Rb2Zn3Mo6O16 in P-3m1; r²SCAN; weighted surface energy γ̄ (Wulff shape): 0.60 J/m2; area fraction of the dominant facet family in the Wulff shape: 56 %; equilibrium crystal shape (ECS) elongation: 1
In4 N9 W6 in P-6m2; r2SCAN+rVV10; weighted surface energy γ̄ (Wulff shape): 1.24 J/m2; area fraction of the dominant facet family in the Wulff shape: 63 %; flatness of the equilibrium crystal shape: 3.52; equilibrium crystal shape (ECS) elongation: 1; ECS sphericity: 0.71; formation energy of a 5 nm nanoparticle: -0.319 eV atom⁻¹
C7 Zr8 in Fm-3m; r²SCAN; weighted surface energy γ̄ (Wulff shape): 1.73 J/m2; area fraction of the dominant facet family in the Wulff shape: 100 %; flatness of the equilibrium crystal shape: 1; equilibrium crystal shape (ECS) elongation: 1; ECS sphericity: 0.81; formation energy of a 5 nm nanoparticle: -0.733 eV atom⁻¹
Na1 O8 P2 Sb1 in C2/m; r²SCAN; weighted surface energy γ̄ (Wulff shape): 0.52 J/m2; area fraction of the dominant facet family in the Wulff shape: 51 %; flatness of the equilibrium crystal shape: 3.21; equilibrium crystal shape (ECS) elongation: 1.02; formation energy of a 5 nm nanoparticle: -2.055 eV atom⁻¹